Computed values

the gas-phase dissociative ionization e⁻ + SnH3(NH2) → SnH2(NH2) + H⁺ + 2 e⁻ was studied in B2GP-PLYP-D3(BJ)//ωB97X-D3(BJ) (remark: not checked against measurements), where its thermodynamic energy threshold E_thr at 0 K equals 16.58 eV.

the gas-phase dissociative ionization e⁻ + HfCl3(NEt2) → HfCl2(NEt2)⁺ (rearranged) + Cl + 2 e⁻ was studied in B2GP-PLYP-D3(BJ)//ωB97X-D3(BJ) (remark: not checked against measurements), where its thermodynamic energy threshold E_thr at 0 K equals 11.63 eV.

Within CCSD(T)//ωB97X-D3(BJ), the gas-phase dissociative electron attachment e⁻ + SiCl(OEt) → SiCl + OEt⁻ (remark: not checked against measurements) is found to have a thermodynamic energy threshold E_thr at 0 K of 3.19 eV.

the gas-phase dissociative ionization e⁻ + RhCp(NCMe) → Rh(NCMe)⁺ (rearranged) + Cp + 2 e⁻ (NCMe: acetonitrile) was studied in B2GP-PLYP-D3(BJ)//ωB97X-D3(BJ) (remark: not checked against measurements), where its thermodynamic energy threshold E_thr at 0 K equals 9.40 eV.

Within r²SCAN-D4//ωB97X-D3(BJ), the gas-phase dissociative electron attachment e⁻ + SnCpMe3 → SnCpMe2 + CH3⁻ (remark: not checked against measurements) is found to have a thermodynamic energy threshold E_thr at 0 K of 2.71 eV.

the gas-phase dissociative ionization e⁻ + AlCl3(NCMe) → AlCl3⁺ + MeCN + 2 e⁻ (NCMe: acetonitrile) was studied in PBE0-D3(BJ)//ωB97X-D3(BJ) (remark: not checked against measurements), where its thermodynamic energy threshold E_thr at 0 K equals 12.46 eV.

I⁺ fragment ion production via e⁻ + SnFI → SnF + I⁺ + 2e⁻ in the gas phase was studied in ωB97M-V//ωB97X-D3(BJ) (remark: not checked against measurements), where its thermodynamic energy threshold E_thr at 0 K equals 13.00 eV.

the gas-phase dissociative ionization e⁻ + SeCl(NMe2) → Se(NMe2)⁺ + Cl + 2 e⁻ was studied in B2GP-PLYP-D3(BJ)//ωB97X-D3(BJ) (remark: not checked against measurements), where its thermodynamic energy threshold E_thr at 0 K equals 10.13 eV.

electron-impact ion-pair formation from gas-phase CoCl2(NH3) giving CoCl(NH3)⁺ and Cl⁻ was studied in PBE0-D3(BJ)//ωB97X-D3(BJ) (remark: not checked against measurements), where its thermodynamic energy threshold E_thr at 0 K equals 7.47 eV.

Within B2GP-PLYP-D3(BJ)//ωB97X-D3(BJ), the gas-phase ion-pair formation e⁻ + Mo(EtCp)(CO)2(NO) → Mo(CO)2(NO)⁺ + EtCp⁻ + e⁻ (remark: not checked against measurements) is found to have a thermodynamic energy threshold E_thr at 0 K of 10.39 eV.

the electron-induced dipolar dissociation of gaseous Sn(NH2)4 into Sn(NH2)3⁺ and NH2⁻ was studied in r²SCAN-D4//ωB97X-D3(BJ) (remark: not checked against measurements; a structure keeps a stray imaginary mode), where its thermodynamic energy threshold E_thr at 0 K equals 9.04 eV.

Within B2GP-PLYP-D3(BJ)//ωB97X-D3(BJ), Br⁺ fragment ion production via e⁻ + PF2Br → PF2 + Br⁺ + 2e⁻ in the gas phase (remark: not checked against measurements) is found to have a thermodynamic energy threshold E_thr at 0 K of 14.56 eV.